Calculated properties

1. bilayer Sb2Se2S: r²SCAN+rVV10 (remark: this method failed a lab check: work of separation) work of separation 0.295 J/m²
2. cubic LaPb3 (100) grown on orthorhombic Cs2S3 (010): r²SCAN+rVV10 shortest distance across 2.85 Å, interface dipole 1.92 eV
3. scheelite-type HfGeO4 (001)/monoclinic HfZrO4 (001) [ferroelectric hafnia (100)] junction: r²SCAN+rVV10 with HSE06 band edges valence offset (film less substrate) -0.50 eV, conduction offset (film less substrate) 0.03 eV
4. β-Al1.5Ga0.5O3/β-AlIn0.25Ga0.75O3 heterojunction, pseudomorphic on β-AlGaO3(−201): a dielectric-dependent hybrid + SOC (remark: this method failed a lab check: barrier for holes) hole barrier from the first layer into the second -0.421 eV
5. cubic ZrRh3 (110) grown on tetragonal AlGaAs2 (100) [zincblende (110)]: r²SCAN+rVV10 (remark: this method failed a lab check: work of separation) work of separation 3.38 J/m²
6. Au(001) on Ru-ended RuSi(111) (caesium chloride structure): r²SCAN+rVV10 work of separation 2.76 J/m², work of adhesion (at most twice the metal's surface energy) 2.76 J/m², contact angle 11 degrees, spacing 2.06 Å
7. orthorhombic V6Si5 (110) on a palmierite-type Sr3V2O8 (01-12) substrate: r²SCAN+rVV10 with HSE06 band edges (remark: this method failed a lab check: a barrier's change between two metals on one substrate) electron barrier 0.78 eV, hole barrier 4.45 eV
8. CaSi on Si(111), with segregated Ga: r2SCAN meta-GGA interface energy 0.50 J/m²
9. N in place of Si at the interface of NiSi(101) on Si(111), 1.95×10¹⁴ per cm²: r2SCAN meta-GGA (remark: another sort of site lies lower; an idealized interface; this method failed its lab check) energy relative to the main interface site (in place of Si, in the interior of Si) 2.33 eV, energy relative to the main interface site (as an interstitial, in the interior of Si) 2.29 eV, energy relative to the main interface site (in place of Si, in the sixth atomic layer of Si) 2.30 eV, energy relative to the main interface site (in place of Si, in the third atomic layer of Si) 2.03 eV, energy relative to the main interface site (in place of Si, in the first atomic layer of Si) 1.03 eV, energy relative to the main interface site (in place of Si, in the first atomic layer of NiSi) 0.00 eV
10. trigonal Sb2Te (0001) grown on cubic Rb2PbCl6 (111): r²SCAN+rVV10 shortest distance across 2.74 Å, interface dipole -1.82 eV
11. HfSi on a Si (001) substrate, with interfacial Sc: r²SCAN with HSE06 band edges (remark: this method failed its lab check) electron barrier 0.36 eV, hole barrier 0.76 eV
12. VRh on an AlN (0001) substrate: r2SCAN meta-GGA interface energy 1.97 J/m²
13. AlSn on amorphous ZrO2: r²SCAN with HSE06 band edges (remark: a learned potential made the glass; doubtful) hole barrier 4.188 eV
14. Pnma Sb2Se3(100) on P4/nmm AgLaOS(102): r²SCAN+rVV10 with HSE06 band edges valence offset (film less substrate) 0.29 eV, conduction offset (film less substrate) -0.76 eV
15. amorphous Hf2Y2O7–4H-SiC interface: r²SCAN with hybrid band edges (remark: a learned potential made the glass) hole barrier 2.525 eV
16. interface between Cu (001) and PbWO4 (101): r²SCAN+rVV10 (remark: this method failed a lab check: a work of adhesion's change between two substrates) work of separation 0.72 J/m², work of adhesion (at most twice the metal's surface energy) 0.72 J/m², contact angle 130 degrees
17. trigonal TiSe2 (0001) grown on cubic LaPt2 (111): r²SCAN+rVV10 shortest distance across 2.44 Å, contact potential 1.70 eV
18. amorphous SiO2–InGaSb2 interface: dielectric-dependent PBE0 (remark: a learned potential made the glass; this method failed its lab check) calculated insulator gap 9.830 eV
19. hexagonal CdSe (11-20)/orthorhombic MoO3 (100) junction: r²SCAN+rVV10 with HSE06 band edges valence offset (film less substrate) 2.73 eV, conduction offset (film less substrate) 0.98 eV
20. MgPSe3 on WSe2: r²SCAN+rVV10 binding energy 14.50 meV/Å², spacing 3.575 Å, interface dipole -0.046 eV
21. Ti2N on a ZnO (10-10) substrate: r2SCAN meta-GGA interface energy -1.80 J/m²
22. orthorhombic Bi2SiO5 (100) grown on β-In2S3 (001): r²SCAN+rVV10 work of separation 0.69 J/m², shortest distance across 2.17 Å, interface dipole -1.04 eV
23. cubic CsF (100) grown on monoclinic MgWO4 (010): r²SCAN+rVV10 work of separation 0.53 J/m², shortest distance across 1.91 Å, interface dipole -1.80 eV
24. cubic BaF2 (111) grown on β-Mo2N (100): r²SCAN+rVV10 (remark: an idealized interface; this method failed its lab check) inverse interface capacitance with relaxed ions 0.1 m²/F, added equivalent oxide thickness with relaxed ions 0.0 Å
25. tetragonal CuInSe2 (110)/tetragonal Ga2AsP (100) [zincblende (110)] junction: HSE06 hybrid DFT (remark: not checked against measurements) valence offset (film less substrate) -0.05 eV, conduction offset (film less substrate) -1.08 eV
26. fcc Ni (100) on a tetragonal Sr3Ti2O7 (001) substrate: r²SCAN+rVV10 with HSE06 band edges (remark: this method failed a lab check: a barrier's change between two metals on one substrate) electron barrier 0.58 eV, hole barrier 2.87 eV
27. (10-11)-oriented Ti5Si3 contact on (001)-oriented silicon, with bismuth substituted for silicon at the interface, 1.69×10¹⁴ cm⁻²: HSE06 hybrid DFT (remark: another sort of site lies lower; a lone dopant may differ; an idealized interface; the same calculation in r2SCAN failed its lab check) shift of the electron barrier (doped less clean) 0.07 eV
28. Fm-3m Co2FeSi(110) on Fddd Sc2Se3(001): r²SCAN+rVV10 shortest distance across 2.50 Å, interface dipole 0.64 eV
29. cubic ZrO2 (111) (distorted by relaxation) grown on β-Mo2N (001): r²SCAN+rVV10 (remark: it rests on a soft mode; this method missed its lab check) static permittivity of the film along the normal 39.1
30. Sn on AlGaN2(0001): r²SCAN with HSE06 band edges (remark: this method failed its lab check) electron barrier 1.71 eV, hole barrier 2.47 eV
31. interface between Rh (001) and C54-type TiSi2 (111): r²SCAN+rVV10 spacing 1.26 Å
32. rhombohedral NaErS2 (0001) grown on trigonal CaMg2Bi2 (0001): r²SCAN+rVV10 work of separation 0.52 J/m², shortest distance across 2.70 Å, interface dipole -1.96 eV